First-principles data

CuMn2InTe4 (I-42m) (transition: Néel) was studied in PBE force theorem, mean field, where its mean-field Néel temperature by the force theorem equals 482 K.
Within r²SCAN, IrCuGe4 (I4/mcm) is found to have a net magnetic moment of 0.00 μB/atom.
Within r²SCAN, CoBe3 (Fm-3m) is found to have a calculated band gap of 0.00 eV.
Within an independent-particle absorption spectrum (r²SCAN+rVV10, shifted to G0W0's gap), KInBr2 (Pnma) (gap: G0W0, wavelength: 589, thickness: 500) is found to have a calculated height of the onset of absorption above the band gap of 0.06 eV, a refractive index at 589 nm of 2.05 and a birefringence at 589 nm of 0.145.
Y2VO5 (C2/c) was studied in r²SCAN+U, where its volume equals 14.0 Å³/atom.
K2BeS2 (P21/c) was studied in HSE, where its calculated least direct gap equals 3.94 eV.
Ti3TaO6 (R3) was studied in the learned potential PET-MAD, at its own relaxed structure and not DFT's, where its volume in a learned potential, at its own relaxed structure equals 10.69 Å³ per atom, its formation energy in a learned potential, at its own relaxed structures equals -2.951 eV per atom and its energy above rivals in a learned potential, at its own relaxed structures equals 108 meV per atom.
As measured, NaOsO3 (orthorhombic perovskite, Pnma) has a Néel temperature of 410 K. Within r²SCAN linear response, Monte Carlo, NaOsO3 (R-3c) is found to have a Néel temperature by linear response of 738 K.
Within r²SCAN, MnO (P42/mnm) is found to have a spin polarisation of a current along its best direction of 0.0 %, a largest altermagnetic splitting of 0.00 eV, a mean altermagnetic splitting of 0.000 eV and a lead of the best altermagnetic order over the best other of -35.1 meV per magnetic atom.
CaPdH2 (P4/mmm) was studied in GGA-PBE, where its net magnetic moment equals 0.00 μB/atom.
Cu3Ta4S8 (R3m) was studied in GGA-PBE, where its volume equals 17.4 Å³/atom.
Mg2Pt (I4/mcm) was studied in r²SCAN, where its volume equals 18.7 Å³/atom.
La10Ru5Cl4 (C2/m) was studied in r²SCAN+rVV10, where its formation energy equals -0.99 eV/atom.
Rb2KAcCl6 (Fm-3m) was studied in r²SCAN+rVV10, where its formation energy equals -2.43 eV/atom.
Within HSE, ThHfO4 (I41/a) is found to have a net magnetic moment of 0.00 μB/atom.
Within r²SCAN, WRu8Pt (Amm2) is found to have a density of 14.23 g/cm³, an energy above competing phases of 9 meV/atom, a cohesive energy of 6.46 eV/atom and a states at Fermi level of 0.66 per eV per atom.